Computed values

crystal, space group, method, magnetization M [μB/atom]
BaCu4As2, "R-3m, no. 166", r2SCAN, 0.0
InGaBi2, I-42d, PBEsol, 0.0
Zr5C3As2, "R-3m, no. 166", r2SCAN, 0.0
jeppeite (potassium hexatitanate), -, r²SCANh, 0.0
orthorhombic nickel germanide, "Pnma, no. 62", PBEsol, 0.0
Ag2GeTe2S, Cmc21, r²SCAN+rVV10, 0.0
TiVSnC, "P6_3mc, no. 186", PBEsol, 0.0
GeSi2S6, "C2/c, no. 15", r²SCAN+rVV10, 0.0